According to DD-RSH-CAM, the point defect Taᵢ in terbium tantalum oxide (TbTaO₄) (C2/c) (remark: further charges may be stable; 4f levels left out) has a donor level (1+/0) above Ev of 5.25 eV, a donor ionization energy (1+/0) of 1.72 eV, an acceptor ionization energy (0/1-) of 5.52 eV and an acceptor level (0/1-) below Ec of 1.46 eV.